Calculated properties

formula; space group; system; functional; surface energy σ [J/m2]
Ge1 O4 Si1(110) surface; I4_1md, no. 109; film thickness 4.3 Å; MACE-MPA-0 (machine-learned potential); 0.85
N2 Ti1 Zr1(11-20) surface; R-3m, no. 166; film thickness 9.4 Å; GGA-PBE; 2.47
Ti1 W1(100) surface; P2_1/m, no. 11; film thickness 10.9 Å; GGA-PBE; 2.43
NbAsP; C2/m; (100) surface, 4.0 Å film; PET-OMAD-S (machine-learned potential); 2.08